Computed values

compound  case  theory  remark  ΔE_ads (negative for stable adsorption) [eV]  adsorption energy relative to that on the clean surface (positive = destabilized) [eV]
CO adsorbed on Si-terminated tetragonal MoSi2(112) precovered with 9.7 CO per nm²  slab cell with a surface area of 1.24 nm²  r²SCAN+rVV10//rev-vdW-DF2  the same calculation in rev-vdW-DF2 missed its lab check on clean surfaces; the surface itself rearranges; the layer rearranges into a lower form than its reference; the layer has a lower arrangement that the search missed; may include a further rebuilding of the surface  0.16  0.88